First-principles data

At the r2SCAN+rVV10 level, CsSm2CuSe4 (Cmcm) shows a ΔE_f of -1.76 eV atom⁻¹.
According to r2SCAN, Ti3B8O6N8 (P3) has a ΔE_f of -2.02 eV atom⁻¹.
At the r2SCAN+rVV10 level, InCrNbO7 (P3) shows a ΔE_f of -2.13 eV atom⁻¹.
At the r2SCAN level, Zr10C9 (C2/c) shows a ΔE_f of -0.99 eV atom⁻¹.